Task: estimate the PBEsol result for Sc3HfCd4 in P4/mmm (on the lattice of Sc3HfZn4).
Answer: computed band gap 0.0 eV

Task: estimate the r2SCAN result for CsNiRhCl6 in P-31m.
Answer: computed band gap 0.0 eV

Q: What does HSE06 give for ε-nickel nitride (+0.5% uniaxial strain along [1-100])?
A: The computed band gap is 0.0 eV.

Q: What does DD-r2SCANH give for SiCl3 in R-3 (+0.75% shear strain between [1-100] and [11-20]) (remark: doubtful: the k-points may have missed a band edge, or a crossing of bands)?
A: The computed band gap is 8.5 eV.